Relaxed structures from a DFT study of In on Nb's site at the 1/2⟨111⟩ screw dislocation in Nb (Im-3m)

They can include metastable forms and reference structures, such as a clean host or a free molecule. Learned potentials proposed many of the starting structures, and made any amorphous part.

The defect in the dipole's cell (InNb404), relaxed in PBEsol with the first 222 atoms held:
405
Lattice="20.0833 -20.8592 1.4861 20.0833 20.8592 -1.4861 0 0 8.5031" pbc="T T T"
Nb 20.99 17.399 -1.175
Nb 27.617 10.427 -0.593
Nb 15.645 8.146 -0.403
Nb 23.689 8.079 -0.38
Nb 15.648 12.7 -0.422
Nb 23.69 12.772 -0.394
Nb 19.711 10.424 -0.332
Nb 19.703 15.042 -0.294
Nb 34.175 3.365 -0.151
Nb 15.62 3.591 -0.241
Nb 6.013 5.881 -0.106
Nb 19.572 19.676 -0.13
Nb 10.142 3.651 0.221
Nb 36.981 -1.276 0.408
Nb 4.822 -1.022 0.353
Nb 26.309 8.07 0.441
Nb 26.31 12.783 0.428
Nb 14.277 5.873 0.534
Nb 14.278 10.423 0.451
Nb 11.457 -8.085 0.644
Nb 11.462 -3.385 0.558
Nb 18.362 8.129 0.621
Nb 22.372 10.425 0.586
Nb 18.365 12.718 0.604
Nb 22.359 15.099 0.624
Nb 8.775 1.329 0.714
Nb 36.821 3.387 0.676
Nb 4.669 3.598 0.686
Nb 18.322 17.317 0.713
Nb 7.535 -5.726 0.917
Nb 14.212 1.311 0.86
Nb 32.847 5.721 0.962
Nb 8.76 5.883 1.038
Nb 3.562 -3.392 1.203
Nb 7.447 -1.036 1.178
Nb 28.925 8.08 1.235
Nb 18.022 -15.104 1.255
Nb 12.903 8.155 1.34
Nb 14.072 -8.076 1.438
Nb 25.001 10.426 1.438
Nb 14.071 -12.788 1.451
Nb 35.56 1.017 1.526
Nb 3.401 1.272 1.47
Nb 12.898 3.611 1.486
Nb 17.011 10.423 1.508
Nb 24.991 15.132 1.475
Nb 17.003 5.857 1.586
Nb 21.045 8.102 1.573
Nb 21.047 12.747 1.558
Nb 17.01 14.989 1.551
Nb 10.149 -10.432 1.682
Nb 10.148 -5.739 1.67
Nb 10.145 -1.034 1.655
Nb 20.99 17.399 1.659
Nb 7.389 3.617 1.793
Nb 20.809 -19.681 2.008
Nb 6.207 -3.37 2.03
Nb 31.542 8.079 2.007
Nb 12.847 -1.041 2.131
Nb 20.678 -15.047 2.173
Nb 11.53 5.879 2.225
Nb 27.617 10.427 2.242
Nb 16.691 -12.777 2.273
Nb 2.158 -1.094 2.29
Nb 12.761 -5.727 2.421
Nb 38.224 1.089 2.424
Nb 6.077 1.315 2.434
Nb 15.645 8.146 2.431
Nb 15.648 12.7 2.413
Nb 23.69 12.772 2.44
Nb 12.764 -10.432 2.472
Nb 23.689 8.079 2.455
Nb 19.711 10.424 2.502
Nb 19.703 15.042 2.541
Nb 11.511 1.324 2.578
Nb 15.62 3.591 2.593
Nb 8.84 -8.084 2.707
Nb 34.175 3.365 2.683
Nb 6.013 5.881 2.729
Nb 19.572 19.676 2.705
Nb 8.831 -3.384 2.768
Nb 19.392 -17.403 3.054
Nb 10.142 3.651 3.055
Nb 15.39 -15.137 3.239
Nb 23.371 -14.994 3.162
Nb 36.981 -1.276 3.243
Nb 4.822 -1.022 3.187
Nb 15.38 -10.431 3.275
Nb 26.309 8.07 3.276
Nb 14.278 10.423 3.285
Nb 26.31 12.783 3.262
Nb 11.462 -3.385 3.392
Nb 14.277 5.873 3.369
Nb 22.372 10.425 3.42
Nb 18.365 12.718 3.439
Nb 11.457 -8.085 3.478
Nb 8.775 1.329 3.548
Nb 36.821 3.387 3.51
Nb 4.669 3.598 3.52
Nb 18.362 8.129 3.456
Nb 22.359 15.099 3.459
Nb 18.322 17.317 3.547
Nb 14.212 1.311 3.694
Nb 7.535 -5.726 3.752
Nb 32.847 5.721 3.796
Nb 8.76 5.883 3.872
Nb 22.059 -17.322 4
Nb 3.562 -3.392 4.038
Nb 7.447 -1.036 4.012
Nb 18.022 -15.104 4.089
Nb 28.925 8.08 4.069
Nb 12.903 8.155 4.175
Nb 14.071 -12.788 4.286
Nb 14.072 -8.076 4.272
Nb 3.401 1.272 4.305
Nb 12.898 3.611 4.321
Nb 17.011 10.423 4.342
Nb 25.001 10.426 4.272
Nb 24.991 15.132 4.309
Nb 35.56 1.017 4.36
Nb 17.003 5.857 4.421
Nb 21.044 8.102 4.407
Nb 21.047 12.747 4.392
Nb 17.01 14.989 4.386
Nb 10.149 -10.432 4.517
Nb 10.148 -5.739 4.504
Nb 10.145 -1.034 4.489
Nb 20.99 17.399 4.494
Nb 7.389 3.617 4.627
Nb 20.809 -19.681 4.843
Nb 31.542 8.079 4.841
Nb 6.207 -3.37 4.864
Nb 20.678 -15.047 5.007
Nb 12.847 -1.041 4.966
Nb 16.691 -12.777 5.107
Nb 2.158 -1.094 5.124
Nb 11.53 5.879 5.059
Nb 27.617 10.427 5.076
Nb 15.648 12.7 5.247
Nb 12.764 -10.432 5.306
Nb 12.761 -5.727 5.255
Nb 38.224 1.089 5.258
Nb 6.077 1.315 5.268
Nb 15.645 8.146 5.265
Nb 23.689 8.079 5.289
Nb 19.711 10.424 5.336
Nb 23.69 12.772 5.275
Nb 11.511 1.324 5.412
Nb 15.62 3.591 5.428
Nb 19.703 15.042 5.375
Nb 8.84 -8.084 5.541
Nb 34.175 3.365 5.518
Nb 19.572 19.676 5.539
Nb 8.831 -3.384 5.602
Nb 6.013 5.881 5.563
Nb 19.392 -17.404 5.888
Nb 10.142 3.651 5.89
Nb 23.371 -14.994 5.996
Nb 4.822 -1.022 6.022
Nb 15.39 -15.137 6.073
Nb 15.38 -10.431 6.11
Nb 36.981 -1.276 6.077
Nb 26.309 8.07 6.11
Nb 14.278 10.423 6.12
Nb 26.31 12.783 6.096
Nb 11.462 -3.385 6.226
Nb 14.277 5.873 6.203
Nb 11.457 -8.085 6.313
Nb 36.821 3.387 6.344
Nb 18.362 8.129 6.29
Nb 22.372 10.425 6.254
Nb 18.365 12.718 6.273
Nb 22.359 15.099 6.293
Nb 8.775 1.329 6.382
Nb 4.669 3.598 6.355
Nb 18.322 17.317 6.382
Nb 14.212 1.311 6.529
Nb 7.535 -5.726 6.586
Nb 32.847 5.721 6.63
Nb 8.76 5.883 6.706
Nb 22.059 -17.322 6.834
Nb 7.447 -1.036 6.847
Nb 18.022 -15.104 6.923
Nb 3.562 -3.392 6.872
Nb 28.925 8.08 6.903
Nb 12.903 8.155 7.009
Nb 14.071 -12.788 7.12
Nb 14.072 -8.075 7.106
Nb 3.401 1.272 7.139
Nb 25.001 10.426 7.107
Nb 24.991 15.132 7.143
Nb 35.56 1.017 7.195
Nb 12.898 3.611 7.155
Nb 21.045 8.102 7.242
Nb 17.011 10.423 7.177
Nb 21.047 12.747 7.226
Nb 17.01 14.989 7.22
Nb 10.148 -5.739 7.339
Nb 10.145 -1.034 7.324
Nb 17.003 5.857 7.255
Nb 10.149 -10.432 7.351
Nb 7.389 3.617 7.461
Nb 20.809 -19.681 7.677
Nb 6.207 -3.37 7.699
Nb 31.542 8.079 7.675
Nb 20.678 -15.047 7.841
Nb 12.847 -1.041 7.8
Nb 16.691 -12.777 7.942
Nb 11.53 5.879 7.894
Nb 2.158 -1.094 7.958
Nb 12.764 -10.432 8.14
Nb 12.761 -5.727 8.089
Nb 38.224 1.089 8.092
Nb 6.077 1.315 8.103
Nb 11.511 1.324 8.247
Nb 8.84 -8.084 8.375
Nb 8.831 -3.384 8.437
Nb 19.392 -17.403 8.723
Nb 23.371 -14.994 8.831
Nb 15.39 -15.137 8.907
Nb 15.38 -10.431 8.944
Nb 22.059 -17.322 9.669
Nb 11.532 10.424 -0.656
Nb 19.696 5.812 -0.26
Nb 23.646 3.402 -0.239
Nb 19.557 1.183 -0.065
Nb 23.431 -1.178 0.086
Nb 15.473 -1.028 0.122
Nb 30.228 1.024 0.237
Nb 30.236 5.732 0.212
Nb 10.149 8.155 0.206
Nb 27.525 -3.644 0.412
Nb 26.296 3.37 0.591
Nb 32.934 1.03 0.701
Nb 22.357 5.759 0.654
Nb 31.624 -5.887 0.833
Nb 18.311 3.537 0.764
Nb 22.216 1.142 0.881
Nb 26.14 -1.334 1.003
Nb 18.137 -1.095 1.021
Nb 22.09 -3.53 1.108
Nb 18.031 -5.758 1.225
Nb 35.712 -3.6 1.19
Nb 31.598 -1.334 1.154
Nb 22.014 -12.724 1.274
Nb 18.009 -10.429 1.293
Nb 22.007 -8.164 1.273
Nb 26.112 -5.903 1.338
Nb 14.091 -3.373 1.294
Nb 28.921 3.375 1.328
Nb 12.913 12.696 1.32
Nb 26.106 -10.442 1.427
Nb 24.994 5.725 1.507
Nb 30.242 -8.165 1.669
Nb 30.252 -3.655 1.667
Nb 20.984 3.458 1.707
Nb 24.905 1.024 1.764
Nb 16.889 1.268 1.826
Nb 20.813 -1.182 1.949
Nb 34.369 -5.883 1.98
Nb 31.551 3.376 1.95
Nb 20.703 -5.806 2.132
Nb 16.743 -3.395 2.119
Nb 28.842 -1.337 2.122
Nb 20.671 -10.426 2.211
Nb 24.76 -3.601 2.153
Nb 11.53 10.424 2.178
Nb 24.731 -12.709 2.3
Nb 24.745 -8.154 2.274
Nb 16.695 -8.084 2.26
Nb 34.301 -1.319 2.275
Nb 27.624 5.721 2.296
Nb 28.858 -10.435 2.532
Nb 28.85 -5.891 2.474
Nb 27.535 1.033 2.587
Nb 23.648 3.403 2.604
Nb 19.695 5.813 2.572
Nb 19.559 1.179 2.776
Nb 32.991 -3.619 2.914
Nb 23.485 -1.266 2.901
Nb 19.394 -3.46 3.014
Nb 15.473 -1.028 2.957
Nb 30.236 5.733 3.046
Nb 10.151 8.15 3.039
Nb 19.339 -8.099 3.144
Nb 23.39 -5.863 3.142
Nb 30.226 1.022 3.072
Nb 19.332 -12.754 3.156
Nb 23.376 -10.429 3.208
Nb 15.39 -5.727 3.21
Nb 27.473 -3.626 3.236
Nb 27.476 -12.705 3.39
Nb 27.49 -8.178 3.368
Nb 26.293 3.365 3.424
Nb 32.932 1.029 3.535
Nb 22.356 5.758 3.49
Nb 18.312 3.537 3.6
Nb 31.619 -5.886 3.67
Nb 22.23 1.11 3.701
Nb 26.154 -1.314 3.838
Nb 22.075 -3.53 3.941
Nb 18.143 -1.093 3.852
Nb 35.713 -3.6 4.024
Nb 31.592 -1.339 3.985
Nb 22.013 -12.724 4.11
Nb 18.009 -10.43 4.128
Nb 22.02 -8.138 4.091
Nb 18.033 -5.76 4.057
Nb 14.087 -3.373 4.127
Nb 26.107 -5.883 4.168
Nb 28.923 3.379 4.164
Nb 12.912 12.695 4.152
Nb 26.101 -10.438 4.255
Nb 24.996 5.725 4.339
Nb 30.249 -8.161 4.498
Nb 30.235 -3.653 4.489
Nb 20.983 3.459 4.541
Nb 24.9 1.028 4.603
Nb 16.887 1.267 4.659
Nb 34.369 -5.882 4.816
Nb 20.815 -1.178 4.791
Nb 31.552 3.376 4.783
Nb 24.761 -3.588 4.921
Nb 20.671 -10.424 5.047
Nb 20.706 -5.804 4.986
Nb 16.742 -3.393 4.954
Nb 28.849 -1.343 4.976
Nb 11.532 10.423 5.013
Nb 24.732 -12.709 5.132
Nb 24.738 -8.15 5.116
Nb 16.695 -8.082 5.091
Nb 34.301 -1.319 5.109
Nb 27.624 5.721 5.131
Nb 28.851 -5.884 5.316
Nb 28.857 -10.434 5.366
Nb 27.544 1.053 5.406
Nb 23.643 3.398 5.432
Nb 19.698 5.808 5.407
Nb 19.561 1.184 5.605
Nb 32.987 -3.619 5.749
Nb 23.476 -1.247 5.731
Nb 19.371 -3.457 5.834
Nb 15.473 -1.028 5.792
Nb 30.235 1.025 5.903
Nb 30.237 5.733 5.88
Nb 10.15 8.152 5.873
Nb 19.334 -12.751 5.99
Nb 23.368 -10.433 6.039
Nb 19.34 -8.104 5.976
Nb 23.404 -5.846 5.977
Nb 15.39 -5.726 6.045
Nb 27.454 -3.623 6.071
Nb 27.475 -12.705 6.224
Nb 27.51 -8.206 6.188
Nb 26.295 3.371 6.261
Nb 22.358 5.759 6.323
Nb 32.934 1.032 6.37
Nb 18.31 3.536 6.433
Nb 31.625 -5.886 6.504
Nb 22.236 1.097 6.542
Nb 26.173 -1.255 6.661
Nb 18.14 -1.093 6.693
Nb 22.021 -3.515 6.764
Nb 31.596 -1.337 6.821
Nb 22.013 -12.724 6.943
Nb 22.03 -8.119 6.928
Nb 18.03 -5.759 6.895
Nb 35.711 -3.6 6.858
Nb 18.008 -10.429 6.962
Nb 26.152 -5.983 6.982
Nb 14.089 -3.373 6.961
Nb 28.923 3.378 6.999
Nb 12.911 12.696 6.988
Nb 26.102 -10.445 7.096
Nb 24.996 5.724 7.174
Nb 30.246 -8.165 7.339
Nb 30.22 -3.656 7.322
Nb 24.9 1.037 7.433
Nb 20.981 3.465 7.367
Nb 16.887 1.268 7.493
Nb 34.37 -5.882 7.649
Nb 20.804 -1.17 7.622
Nb 31.551 3.378 7.619
Nb 20.698 -5.81 7.812
In 24.783 -3.588 7.789
Nb 16.74 -3.395 7.794
Nb 28.858 -1.332 7.801
Nb 20.668 -10.429 7.872
Nb 24.745 -8.166 7.948
Nb 16.694 -8.084 7.927
Nb 34.302 -1.32 7.943
Nb 24.731 -12.711 7.967
Nb 27.625 5.722 7.965
Nb 28.858 -5.896 8.149
Nb 28.862 -10.441 8.208
Nb 27.523 1.022 8.259
Nb 32.99 -3.618 8.581
Nb 19.416 -3.46 8.678
Nb 19.333 -12.753 8.826
Nb 19.337 -8.106 8.808
Nb 23.368 -5.927 8.827
Nb 23.372 -10.435 8.869
Nb 15.39 -5.727 8.879
Nb 27.481 -8.168 9.032
Nb 27.475 -12.706 9.059

The defect in the dipole's cell (InNb404), relaxed in PBEsol with the first 222 atoms held:
405
Lattice="20.0833 -20.8592 1.4861 20.0833 20.8592 -1.4861 0 0 8.5031" pbc="T T T"
Nb 20.99 17.399 -1.175
Nb 27.617 10.427 -0.593
Nb 15.645 8.146 -0.403
Nb 23.69 12.772 -0.394
Nb 19.699 5.807 -0.261
Nb 19.711 10.424 -0.332
Nb 19.703 15.042 -0.294
Nb 15.62 3.591 -0.241
Nb 6.013 5.881 -0.106
Nb 15.473 -1.025 0.122
Nb 10.142 3.651 0.221
Nb 10.147 8.156 0.206
Nb 4.822 -1.022 0.353
Nb 26.31 12.783 0.428
Nb 14.277 5.873 0.534
Nb 11.457 -8.085 0.644
Nb 11.462 -3.385 0.558
Nb 18.362 8.129 0.621
Nb 22.372 10.425 0.586
Nb 18.365 12.718 0.604
Nb 22.359 15.099 0.624
Nb 8.775 1.329 0.714
Nb 4.669 3.598 0.686
Nb 18.316 3.533 0.764
Nb 7.535 -5.726 0.917
Nb 14.212 1.311 0.86
Nb 8.76 5.883 1.038
Nb 18.024 -5.757 1.225
Nb 3.562 -3.392 1.203
Nb 7.447 -1.036 1.178
Nb 18.022 -15.104 1.255
Nb 22.016 -12.722 1.275
Nb 18.009 -10.43 1.293
Nb 14.088 -3.372 1.294
Nb 12.903 8.155 1.34
Nb 14.072 -8.076 1.438
Nb 25.001 10.426 1.438
Nb 3.401 1.272 1.47
Nb 12.898 3.611 1.486
Nb 17.011 10.423 1.508
Nb 24.991 15.132 1.475
Nb 17.003 5.857 1.586
Nb 21.045 8.102 1.573
Nb 21.047 12.747 1.558
Nb 10.149 -10.432 1.682
Nb 10.148 -5.739 1.67
Nb 10.145 -1.034 1.655
Nb 20.99 17.399 1.659
Nb 16.892 1.268 1.823
Nb 7.389 3.617 1.793
Nb 20.809 -19.681 2.008
Nb 6.207 -3.37 2.03
Nb 16.736 -3.391 2.119
Nb 12.847 -1.041 2.131
Nb 20.678 -15.047 2.173
Nb 20.67 -10.429 2.211
Nb 11.53 5.879 2.225
Nb 27.617 10.427 2.242
Nb 16.691 -12.777 2.273
Nb 24.733 -12.705 2.3
Nb 16.692 -8.084 2.259
Nb 2.158 -1.094 2.29
Nb 12.761 -5.727 2.421
Nb 6.077 1.315 2.434
Nb 15.645 8.146 2.431
Nb 23.69 12.772 2.44
Nb 12.764 -10.432 2.472
Nb 19.711 10.424 2.502
Nb 19.703 15.042 2.541
Nb 11.511 1.324 2.578
Nb 15.62 3.591 2.593
Nb 19.699 5.807 2.573
Nb 8.84 -8.084 2.707
Nb 6.013 5.881 2.729
Nb 8.831 -3.384 2.768
Nb 15.473 -1.025 2.956
Nb 10.147 8.156 3.04
Nb 19.392 -17.403 3.054
Nb 19.336 -8.107 3.14
Nb 10.142 3.651 3.055
Nb 23.371 -14.994 3.162
Nb 19.334 -12.752 3.156
Nb 15.388 -5.726 3.211
Nb 4.822 -1.022 3.187
Nb 15.38 -10.431 3.275
Nb 26.31 12.783 3.262
Nb 27.473 -12.699 3.39
Nb 11.462 -3.385 3.392
Nb 14.277 5.873 3.369
Nb 22.372 10.425 3.42
Nb 18.365 12.718 3.439
Nb 11.457 -8.085 3.478
Nb 8.775 1.329 3.548
Nb 4.669 3.598 3.52
Nb 18.362 8.129 3.456
Nb 22.359 15.099 3.459
Nb 18.316 3.533 3.599
Nb 14.212 1.311 3.694
Nb 7.535 -5.726 3.752
Nb 8.76 5.883 3.872
Nb 22.059 -17.322 4
Nb 3.562 -3.392 4.038
Nb 7.447 -1.036 4.012
Nb 18.022 -15.104 4.089
Nb 22.016 -12.722 4.109
Nb 18.009 -10.43 4.128
Nb 18.024 -5.757 4.059
Nb 14.088 -3.372 4.128
Nb 12.903 8.155 4.175
Nb 14.072 -8.076 4.272
Nb 3.401 1.272 4.305
Nb 12.898 3.611 4.321
Nb 17.011 10.423 4.342
Nb 25.001 10.426 4.272
Nb 24.991 15.132 4.309
Nb 17.003 5.857 4.421
Nb 21.044 8.102 4.407
Nb 21.047 12.747 4.392
Nb 10.149 -10.432 4.517
Nb 10.148 -5.739 4.504
Nb 10.145 -1.034 4.489
Nb 20.99 17.399 4.494
Nb 7.389 3.617 4.627
Nb 16.892 1.268 4.657
Nb 20.809 -19.681 4.843
Nb 6.207 -3.37 4.864
Nb 20.678 -15.047 5.007
Nb 20.67 -10.429 5.046
Nb 16.736 -3.391 4.953
Nb 12.847 -1.041 4.966
Nb 16.691 -12.777 5.107
Nb 24.733 -12.705 5.135
Nb 16.692 -8.084 5.093
Nb 2.158 -1.094 5.124
Nb 11.53 5.879 5.059
Nb 27.617 10.427 5.076
Nb 12.764 -10.432 5.306
Nb 12.761 -5.727 5.255
Nb 6.077 1.315 5.268
Nb 15.645 8.146 5.265
Nb 19.711 10.424 5.336
Nb 23.69 12.772 5.275
Nb 11.511 1.324 5.412
Nb 15.62 3.591 5.428
Nb 19.699 5.807 5.407
Nb 19.703 15.042 5.375
Nb 8.84 -8.084 5.541
Nb 8.831 -3.384 5.602
Nb 6.013 5.881 5.563
Nb 15.473 -1.025 5.79
Nb 19.392 -17.404 5.888
Nb 10.142 3.651 5.89
Nb 10.147 8.156 5.874
Nb 23.371 -14.994 5.996
Nb 19.334 -12.752 5.99
Nb 19.336 -8.107 5.975
Nb 15.388 -5.726 6.045
Nb 4.822 -1.022 6.022
Nb 15.38 -10.431 6.11
Nb 26.31 12.783 6.096
Nb 27.473 -12.699 6.225
Nb 11.462 -3.385 6.226
Nb 14.277 5.873 6.203
Nb 11.457 -8.085 6.313
Nb 18.362 8.129 6.29
Nb 22.372 10.425 6.254
Nb 18.365 12.718 6.273
Nb 22.359 15.099 6.293
Nb 8.775 1.329 6.382
Nb 18.316 3.533 6.433
Nb 4.669 3.598 6.355
Nb 14.212 1.311 6.529
Nb 7.535 -5.726 6.586
Nb 8.76 5.883 6.706
Nb 22.059 -17.322 6.834
Nb 7.447 -1.036 6.847
Nb 18.022 -15.104 6.923
Nb 22.016 -12.722 6.943
Nb 18.024 -5.757 6.894
Nb 3.562 -3.392 6.872
Nb 18.009 -10.43 6.962
Nb 14.088 -3.372 6.962
Nb 12.903 8.155 7.009
Nb 14.072 -8.075 7.106
Nb 3.401 1.272 7.139
Nb 25.001 10.426 7.107
Nb 24.991 15.132 7.143
Nb 12.898 3.611 7.155
Nb 21.045 8.102 7.242
Nb 17.011 10.423 7.177
Nb 21.047 12.747 7.226
Nb 10.148 -5.739 7.339
Nb 10.145 -1.034 7.324
Nb 17.003 5.857 7.255
Nb 10.149 -10.432 7.351
Nb 16.892 1.268 7.491
Nb 7.389 3.617 7.461
Nb 20.809 -19.681 7.677
Nb 6.207 -3.37 7.699
Nb 20.678 -15.047 7.841
Nb 16.736 -3.391 7.787
Nb 12.847 -1.041 7.8
Nb 16.691 -12.777 7.942
Nb 20.67 -10.429 7.88
Nb 16.692 -8.084 7.927
Nb 11.53 5.879 7.894
Nb 24.733 -12.705 7.969
Nb 2.158 -1.094 7.958
Nb 12.764 -10.432 8.14
Nb 12.761 -5.727 8.089
Nb 6.077 1.315 8.103
Nb 11.511 1.324 8.247
Nb 8.84 -8.084 8.375
Nb 8.831 -3.384 8.437
Nb 19.392 -17.403 8.723
Nb 23.371 -14.994 8.831
Nb 19.334 -12.752 8.824
Nb 19.336 -8.107 8.809
Nb 15.38 -10.431 8.944
Nb 15.388 -5.726 8.88
Nb 27.473 -12.699 9.059
Nb 22.059 -17.322 9.669
Nb 11.529 10.417 -0.65
Nb 23.687 8.085 -0.381
Nb 15.655 12.7 -0.42
Nb 34.168 3.359 -0.153
Nb 19.569 1.174 -0.069
Nb 19.57 19.677 -0.129
Nb 30.239 5.732 0.211
Nb 30.204 1.04 0.253
Nb 36.974 -1.273 0.407
Nb 26.312 8.075 0.439
Nb 27.494 -3.691 0.451
Nb 14.282 10.422 0.453
Nb 26.268 3.416 0.589
Nb 22.353 5.758 0.649
Nb 32.906 1.037 0.709
Nb 36.816 3.384 0.675
Nb 18.322 17.321 0.711
Nb 31.632 -5.908 0.845
Nb 22.244 1.085 0.854
Nb 26.209 -1.304 1.002
Nb 18.142 -1.096 1.015
Nb 32.849 5.721 0.959
Nb 22.076 -3.539 1.112
Nb 35.709 -3.596 1.189
Nb 31.582 -1.339 1.157
Nb 28.929 8.082 1.235
Nb 22.019 -8.133 1.259
Nb 28.919 3.38 1.314
Nb 12.915 12.688 1.331
Nb 14.073 -12.789 1.45
Nb 26.101 -10.431 1.429
Nb 26.095 -5.908 1.37
Nb 35.55 1.017 1.525
Nb 24.991 5.728 1.497
Nb 17.011 14.995 1.551
Nb 30.238 -8.18 1.684
Nb 30.268 -3.715 1.703
Nb 24.909 1.024 1.742
Nb 20.984 3.453 1.701
Nb 20.821 -1.187 1.939
Nb 34.376 -5.886 1.985
Nb 31.554 3.388 1.952
Nb 31.544 8.079 2.006
Nb 20.685 -5.812 2.141
Nb 24.784 -3.592 2.112
Nb 28.88 -1.352 2.168
Nb 11.53 10.418 2.184
Nb 24.736 -8.149 2.287
Nb 34.299 -1.316 2.281
Nb 27.629 5.733 2.291
Nb 38.222 1.09 2.424
Nb 15.654 12.699 2.414
Nb 28.854 -10.439 2.538
Nb 28.858 -5.909 2.508
Nb 23.687 8.085 2.452
Nb 27.531 1.043 2.556
Nb 23.631 3.395 2.587
Nb 34.172 3.362 2.682
Nb 19.574 19.677 2.706
Nb 19.57 1.174 2.764
Nb 32.992 -3.625 2.918
Nb 23.493 -1.273 2.882
Nb 19.397 -3.458 3.005
Nb 30.239 5.732 3.045
Nb 23.379 -5.851 3.134
Nb 30.216 1.026 3.081
Nb 15.39 -15.139 3.238
Nb 23.368 -10.428 3.208
Nb 36.981 -1.272 3.241
Nb 27.499 -3.624 3.256
Nb 26.311 8.077 3.274
Nb 14.284 10.418 3.287
Nb 27.48 -8.164 3.384
Nb 26.281 3.389 3.405
Nb 32.927 1.03 3.535
Nb 36.82 3.386 3.51
Nb 22.351 5.759 3.484
Nb 18.323 17.32 3.547
Nb 31.635 -5.908 3.688
Nb 22.241 1.091 3.687
Nb 26.171 -1.301 3.83
Nb 18.139 -1.096 3.849
Nb 32.85 5.721 3.797
Nb 22.075 -3.541 3.944
Nb 35.712 -3.595 4.024
Nb 31.592 -1.345 3.978
Nb 22.02 -8.131 4.095
Nb 28.928 8.078 4.068
Nb 26.106 -5.878 4.19
Nb 28.914 3.386 4.154
Nb 12.911 12.691 4.162
Nb 14.073 -12.787 4.285
Nb 26.1 -10.427 4.266
Nb 24.99 5.732 4.328
Nb 35.554 1.017 4.361
Nb 17.014 14.993 4.385
Nb 30.235 -8.175 4.515
Nb 30.242 -3.662 4.514
Nb 20.98 3.454 4.535
Nb 24.892 1.039 4.572
Nb 34.383 -5.881 4.818
Nb 20.814 -1.185 4.776
Nb 31.55 3.377 4.777
Nb 31.545 8.078 4.842
Nb 28.857 -1.305 4.944
Nb 20.684 -5.809 4.974
Nb 24.78 -3.581 4.966
Nb 11.53 10.418 5.018
Nb 24.737 -8.141 5.124
Nb 34.31 -1.317 5.105
Nb 27.621 5.73 5.125
Nb 15.652 12.701 5.248
Nb 28.855 -5.888 5.338
Nb 38.222 1.089 5.259
Nb 23.689 8.082 5.287
Nb 28.854 -10.435 5.372
Nb 27.501 1.096 5.366
Nb 23.63 3.4 5.419
Nb 34.171 3.359 5.517
Nb 19.572 19.677 5.541
Nb 19.567 1.175 5.6
Nb 23.468 -1.264 5.704
Nb 32.991 -3.619 5.76
Nb 19.397 -3.458 5.842
Nb 30.22 1.019 5.901
Nb 30.237 5.73 5.881
Nb 23.369 -10.425 6.041
Nb 23.382 -5.853 5.965
Nb 15.391 -15.139 6.073
Nb 27.516 -3.597 6.085
Nb 36.978 -1.273 6.08
Nb 26.312 8.078 6.108
Nb 14.282 10.42 6.12
Nb 27.476 -8.159 6.218
Nb 26.28 3.388 6.25
Nb 36.816 3.385 6.345
Nb 22.351 5.758 6.318
Nb 32.924 1.008 6.36
Nb 18.321 17.319 6.382
Nb 31.652 -5.934 6.504
Nb 22.238 1.09 6.527
Nb 26.131 -1.272 6.64
Nb 32.848 5.716 6.631
Nb 18.141 -1.095 6.684
Nb 22.073 -3.538 6.783
Nb 31.59 -1.362 6.807
Nb 22.019 -8.131 6.928
Nb 35.712 -3.595 6.858
Nb 28.929 8.082 6.903
Nb 26.115 -5.858 7.026
Nb 28.915 3.384 6.992
Nb 12.916 12.683 7.005
Nb 14.073 -12.79 7.119
Nb 26.1 -10.429 7.098
Nb 35.549 1.016 7.197
Nb 24.988 5.733 7.158
Nb 17.013 14.993 7.219
Nb 30.286 -3.741 7.345
Nb 30.235 -8.179 7.352
Nb 24.901 1.048 7.413
Nb 20.981 3.453 7.371
Nb 20.814 -1.188 7.616
Nb 31.544 3.364 7.617
Nb 34.382 -5.888 7.654
Nb 31.544 8.079 7.674
Nb 20.685 -5.811 7.809
Nb 24.778 -3.588 7.791
In 28.838 -1.355 7.808
Nb 24.734 -8.15 7.948
Nb 34.283 -1.317 7.945
Nb 27.624 5.737 7.959
Nb 38.22 1.089 8.092
Nb 28.854 -10.439 8.206
Nb 28.869 -5.907 8.172
Nb 27.497 1.109 8.222
Nb 23.632 3.395 8.254
Nb 23.517 -1.274 8.549
Nb 32.99 -3.627 8.585
Nb 19.397 -3.459 8.675
Nb 23.38 -5.857 8.797
Nb 15.389 -15.141 8.907
Nb 23.369 -10.426 8.876
Nb 27.479 -8.169 9.047
